{"compound": "HgGa2S2", "space_group": "R-3m", "method": "r2SCAN+rVV10", "total magnetic moment per atom [Bohr magnetons per atom]": 0.0}
{"compound": "(N3S4)(NO3)", "space_group": "P2_1/c", "method": "HSE06+D3", "total magnetic moment per atom [Bohr magnetons per atom]": 0.0}
{"compound": "PtSi2As4", "space_group": "R3", "method": "r2SCAN+rVV10", "total magnetic moment per atom [Bohr magnetons per atom]": 0.0}
{"compound": "Ba3CaGeN4", "space_group": "P1", "method": "r2SCAN meta-GGA", "total magnetic moment per atom [Bohr magnetons per atom]": 0.0}
{"compound": "ThAgSbO", "space_group": "P4/nmm", "method": "r2SCAN meta-GGA", "total magnetic moment per atom [Bohr magnetons per atom]": 0.0}
{"compound": "KCo2S2", "space_group": "I4/mmm", "method": "r2SCAN meta-GGA", "remark": "the magnetic order is undecided", "total magnetic moment per atom [Bohr magnetons per atom]": 1.0}
{"compound": "InGaS", "space_group": "P4/nmm", "method": "r2SCAN+rVV10", "total magnetic moment per atom [Bohr magnetons per atom]": 0.0}
{"compound": "ordered Hg0.4Zn0.6Te", "space_group": "I-42d", "method": "r2SCAN+rVV10", "total magnetic moment per atom [Bohr magnetons per atom]": 0.0}